Calculated properties

When the 12 non-hydroxyl O atoms (those within 4 Å of the defect) at interstitial H (charge +1; as a hydroxyl; nearest metals Ga at 2.3 Å, Ga at 2.7 Å, Zn at 2.7 Å, In at 2.8 Å and Zn at 3.0 Å) in amorphous InGaZnO4 (cooled at 270 K/ps) is calculated with r²SCAN (remark: not checked against measurements; a learned potential made the glass; without the cell's charged background, about 0.2 eV higher per unit of positive charge), the initial-state ⟨E_B(defect) − E_B(no defect)⟩ for the O 1s level of the same atoms is 0.16 eV. We ran r²SCAN+rVV10 on the reaction Si-H + HF → Si-F + H2 of one molecule with one Si-H bond in a-SiCN:H with 21 at.% H (modeled as Si46N32C26H28) (lowest-lying among such bonds considered) (remark: barely checked against measurements; the glass is a bond-switching model; this glass's gap and easiest reactions may be those of defects; probably about 0.2 eV too low, to judge by coupled cluster on molecules; a higher saddle may lie on the way) and found that its transition-state energy relative to the gas-phase molecule and pristine glass is 0.26 eV. When Sr/Ge co-substituted wurtzite AlN with cation-site fractions of 12.5% Sr and 12.5% Ge (fully relaxed, single Al36Sr6Ge6N48 SQS) is calculated with LDA (remark: the same calculation in r2SCAN+rVV10 missed its lab check), the electromechanical coupling coefficient k_t² is 5.3 %. When Gd incorporated on the C sublattice in β-SiC (q = +3, Gd displaced from the lattice site after relaxation) is calculated with HSE (remark: from a small supercell, whose images affect the defect strongly), the d(Gd–Si) for the 2 closest Si neighboring Gd or its starting site is 2.41 Å, the Gd–Si bond-stretching force constant k (2 closest Si among the neighbours of Gd and of its original site) is 15.8 eV/Å², the d(Gd–C) for the 4 closest C neighboring Gd or its starting site is 2.52 Å, the Gd–C bond-stretching force constant k (4 closest C among the neighbours of Gd and of its original site) is 3.4 eV/Å², the interatomic distance between Gd and the 3rd through 4th nearest of the silicon atoms neighboring it or its unrelaxed position is 2.78 Å and the Gd–Si stretching force constant for the 3rd to 4th nearest Si among the neighbors of Gd and of its initial site is 7.0 eV/Å². When interstitial Ti in wurtzite GaN (P63mc) is calculated with DD-RSH-CAM (remark: a lower state may be missing; this method missed its lab check on levels), the E_ZPL (hole capture, initial charge +2) is 2.25 eV, the Franck–Condon shift for hole capture at charge +2 is 0.94 eV, the mean phonon energy ħω for hole capture at q = +2 is 63 meV, the classical hole capture barrier (q = +2) is 0.46 eV, the emission peak energy for radiative hole capture in charge state +2 is 1.31 eV and the photoluminescence linewidth at room temperature for recombination of a valence-band hole with the defect in charge state +2 is 0.63 eV. We ran r²SCAN+rVV10 on Al(NMe2)3 adsorbed on bare Ru(0001) (molecularly adsorbed at 0.99 per nm²) (remark: this method missed its lab check; counts from the monomer, though the vapour can be largely dimers) and found that its ΔE_ads (negative means binding) is -3.80 eV. When the gas-phase reaction HfCpEt3 → HfCpEt2 + Et is calculated with a collision-limit estimate on PBE0-D3(BJ) (remark: not checked against measurements), the log10 of the upper limit to the high-pressure-limit rate constant (s⁻¹) at 200 °C is -12.5, the log10 of the upper limit to the high-pressure-limit rate constant (s⁻¹) at 300 °C is -6.9 and the log10 of the upper limit to the high-pressure-limit rate constant (s⁻¹) at 400 °C is -2.9. When an isolated pair of neutral F and Hf atoms (lowest electronic state found, classical scattering by the repulsive part of the potential, by centre-of-mass energy) is calculated with scalar-relativistic PBE0 (remark: not checked against measurements), the transport cross-section σ_tr at E = 100 eV is 2.89 Å², the transport cross-section σ_tr at E = 300 eV is 1.79 Å², the transport cross-section σ_tr at E = 1000 eV is 0.956 Å² and the transport cross-section σ_tr at E = 3000 eV is 0.472 Å². We ran transition-state theory on RPBE//r²SCAN+rVV10 on the etch step CH3Cl(g) → CH3 (on 2 Cu) + Cl (on 4 Cu) (CH3Cl breaking its C-Cl bond) on bare copper (100) facet (lateral cell area of 1.01 nm²) (remark: not checked against measurements) and found that its base-10 logarithm of the forward rate per unoccupied site in s⁻¹, from the gas at 1 Torr, 25 °C is -11.5, its base-10 logarithm of the forward rate per unoccupied site in s⁻¹, from the gas at 1 Torr, 250 °C is -4.9 and its base-10 logarithm of the forward rate per unoccupied site in s⁻¹, from the gas at 1 Torr, 600 °C is -1.2. When the CsCl-type NiAl(110) / about 10 Å of melt-quenched Ti2ON / CsCl-type NiAl(110) junction (minimum-energy sample out of 3 small ones, bottom layer first, close-packed directions ∥) is calculated with r²SCAN (remark: this method missed its lab check; a learned potential made the glass), the rigid work of separation at the weakest rigid cut is 2.87 J m⁻², the relaxed work of separation at the weakest unrelaxed cut is 2.24 J m⁻², the rigid work of separation (between the lower NiAl and the Ti2ON) is 2.89 J/m² and the rigid work of separation (between the Ti2ON and the upper NiAl) is 2.87 J/m². When electron-impact ion-pair formation from gas-phase C2H5F giving C2H5⁺ and F⁻ (parent molecule: fluoroethane) is calculated with ωB97M-V//ωB97X-D3(BJ) (remark: not checked against measurements), the thermochemical threshold at 0 K is 9.49 eV. When inward diffusive transport of boron at the aluminum termination of θ-CuAl2(001) (B areal density 1.4 nm⁻², from the energetically preferred site in the top 2.15 Å to that 2.15–4.3 Å below the surface) is calculated with rev-vdW-DF2 + harmonic transition-state theory (remark: not checked against measurements), the log₁₀ k (T = 200 °C, k in s⁻¹) is 9.4, the log₁₀ k (T = 300 °C, k in s⁻¹) is 10.0 and the log₁₀ k (T = 400 °C, k in s⁻¹) is 10.5. We ran r²SCAN+rVV10 on the etch step *ReCl3 + *Cl → ReCl4(g) (the Re is an adatom, and takes Cl from the terrace) on Re(0001) with a terrace Cl density of 3.8 per nm² (lateral cell area of 1.05 nm²) (remark: a structure isn't fully relaxed) and found that its zero-point vibrational energy correction to the activation barrier is -0.02 eV. When Zr on Mo's site in free-standing monolayer 2H-MoSe2 is calculated with rev-vdW-DF2, the stable charge state at midgap Fermi level is -1 e. We ran TASK on r²SCAN geometries on Si (Fd-3m) with Ga on 3.12% of the Si sites (1.5×10²¹ cm⁻³) (periodic array of neutral dopants, at the undoped r2SCAN lattice, no spin-orbit coupling) (remark: the same calculation in HSE06 missed its lab check) and found that its hole optical effective mass is 0.359 m0 and its unscreened plasma frequency is 2.44 eV. We ran r²SCAN+rVV10 with HSE06 band edges on Sn incorporated on the Pb sublattice in galena (PbS) (atoms exchanged with reservoirs of the pure elements) (remark: not checked against measurements) and found that its ΔH_f (E_F = E_VBM + E_g/2) is 0.52 eV and its most stable charge state with the Fermi level at midgap is 0.00 e. We ran r²SCAN-D4//ωB97X-D3(BJ) on the gas-phase dissociative ionization e⁻ + Al(OMe)3 → Al(OMe)2 + OCH3⁺ (rearranged) + 2 e⁻ (remark: not checked against measurements) and found that its thermochemical threshold at 0 K is 12.02 eV. When an ordered monolayer of the amine C12H27N (R-NH2 → RNH2*, R = dodecyl) on bare α-Al2O3(0001) (2.56 molecules per nm², 1 per cell) is calculated with optB88-vdW on rev-vdW-DF2 geometries (remark: not checked against measurements), the reaction energy per molecule relative to the uncoated surface and gas-phase molecules (negative = favorable) is -3.19 eV. We ran r²SCAN+rVV10 on atomic O adsorbed on bare ZrN(100) (coverage 0.73 per nm²) (remark: the program warned about an electronic state; a bond of the surface opens) and found that its E_def(surface) is 1.38 eV, its interaction energy between the distorted adsorbate and distorted surface is -7.92 eV, its change in nonlocal dispersion energy on adsorption is 0.01 eV, its ΔE_ZPE on adsorption is 0.07 eV and its highest harmonic wavenumber of the adsorbate is 851 cm^-1. We ran r²SCAN on the Σ3 (111)[1-10] symmetric tilt grain boundary in CsCl-type RhAl and found that its minimum Al-Al distance is 2.45 Å, its minimum Al-Rh distance is 2.46 Å and its minimum Rh-Rh distance is 2.96 Å. When anion dissociation (Zr(O)H2⁻ → ZrH2⁻ + O, gas phase) is calculated with ωB97M-V//ωB97X-D3(BJ) (remark: not checked against measurements), the ΔE of dissociation at 0 K is 8.46 eV. We ran PBEsol (partly with r²SCAN force constants) + T-matrix and Boltzmann transport on Sb incorporated on the In sublattice in zinc-blende InP (F-43m) (charge state +1, 1 unpaired electron, free-carrier scattering neglected, defect concentration 1 × 10²⁰ cm⁻³) (remark: the same calculation in r2SCAN missed its lab check on dopants that give free carriers; the defect's scattering is probably a little low; leaves out scattering by the defect's spin or reorientation; from a small supercell, whose images affect the defect strongly) and found that its lattice thermal conductivity (LTC) at T = 200 K is 28.2 W/(m·K), its lattice thermal conductivity (LTC) at T = 400 K is 15.8 W/(m·K) and its lattice thermal conductivity (LTC) at T = 600 K is 10.7 W/(m·K). When the reaction Ir(cyclo[CCHCHCHCH])(C2H4)2* → Ir(C2H4)2* + cyclo[CCHCHCHCH]* on Si-terminated IrSi(011) (axes b < a < c) is calculated with harmonic transition-state theory on r²SCAN+rVV10//rev-vdW-DF2 (remark: the same calculation in rev-vdW-DF2 missed its lab check on barriers), the log10(k_1/s⁻¹), forward step, T = 200 °C is 3.6, the log10(k_1/s⁻¹), forward step, T = 300 °C is 5.3, the log10(k_1/s⁻¹), forward step, T = 400 °C is 6.5 and the 300 °C reverse rate constant per site at unit coverages, log10(k/s⁻¹) is 1.0. When an In atom (bonded to 5 O at 2.09 to 2.23 Å) in In-Ga-Zn oxide (amorphous, 3:1:2 metal atomic ratio) (defect-free, melt-quenched sample 1) is calculated with LAK on r²SCAN geometries (remark: such values missed their lab check, which had only other elements; a learned potential made the glass), the indium-115 quadrupolar coupling C_Q is 269 MHz. When the surface reaction CHCCHC(ads) + O(ads) → CCHCC(ads) + OH(ads) on Co(0001) is calculated with RPBE//rev-vdW-DF2 (remark: not checked against measurements), the energy change of the surface reaction, each species adsorbed on its own is 0.66 eV. We ran scalar-relativistic r²SCAN on an isolated pair of neutral Mg and Nb atoms (lowest electronic state found) and found that its highest occupied molecular orbital (HOMO) energy at r = 1.1 Å is -2.97 eV, its highest occupied molecular orbital (HOMO) energy at r = 1.2 Å is -2.88 eV, its highest occupied molecular orbital (HOMO) energy at r = 1.3 Å is -3.14 eV, its highest occupied molecular orbital (HOMO) energy at r = 1.4 Å is -3.34 eV, its highest occupied molecular orbital (HOMO) energy at r = 1.5 Å is -3.89 eV and its highest occupied molecular orbital (HOMO) energy at r = 1.6 Å is -3.69 eV. We ran B2GP-PLYP-D3(BJ)//ωB97X-D3(BJ) on the gas-phase dissociative ionization e⁻ + SnBr3I → SnBr2I⁺ + Br + 2 e⁻ (remark: not checked against measurements) and found that its thermochemical threshold at 0 K is 10.91 eV. We ran r²SCAN + spin-orbit coupling on Ta5N6 (P63/mcm) (r2SCAN structure) and found that its ballistic conductance per unit area across the (0001) plane is 0.460 ×10¹⁵ S/m², its ballistic conductance per unit area across the (10-10) plane is 0.343 ×10¹⁵ S/m², its ballistic conductance per unit area across the (11-20) plane is 0.340 ×10¹⁵ S/m² and its ballistic conductance per unit area across the (10-11) plane is 0.380 ×10¹⁵ S/m². When the gas-phase dissociative electron attachment e⁻ + ZnEtI → ZnEt + I⁻ is calculated with B2GP-PLYP-D3(BJ)//ωB97X-D3(BJ) (remark: not checked against measurements), the thermochemical threshold at 0 K is 0.50 eV. When the As–vacancy complex (As_Si–V_Si) in quartz (SiO2) (P3221) (charge 0, spin 1/2, about C1 symmetry, nucleus: Si with 4 O at 1.60 to 1.69 Å, 2.44 Å from the atom with the most spin) is calculated with PBEsol on HSE06 geometries (remark: the isotropic part lacks core polarization), the ²⁹Si a_iso is 10.9 MHz and the axial component b of the ²⁹Si hyperfine tensor (A∥ = a + 2b) is 0.86 MHz. We ran transition-state theory on optB88-vdW//r²SCAN+rVV10 on the reaction Si-H* + Ge2H6 → Si-GeH2(GeH3)* + H2 on Si(100)-(2×1), with one H on each dimer atom (1.18 nm² cell, gas at 10 Pa) (remark: r2SCAN+rVV10 missed its lab check on sticking probabilities; an upper limit; with estimated vibrations) and found that its log10 of the net rate per site in s⁻¹ at 150 °C, for this reaction in the absence of competing ones is -19.0, its log10 of the net rate per site in s⁻¹ at 250 °C, for this reaction in the absence of competing ones is -15.1, its log10 of the net rate per site in s⁻¹ at 350 °C, for this reaction in the absence of competing ones is -12.5 and its log10 of the net rate per site in s⁻¹ at 450 °C, for this reaction in the absence of competing ones is -10.6. We ran HSE06-D3(BJ)//r²SCAN+rVV10 on the reaction BH3(g) → BH2* + H* (dissociative adsorption) at the two atoms of one dimer (bare Ge and bare Ge) on clean (001) surface of germanium with 2×1 periodicity (2.56 nm² slab cell) (remark: not checked against measurements) and found that its E_ads of the unreacted molecule (negative = bound) is -1.45 eV.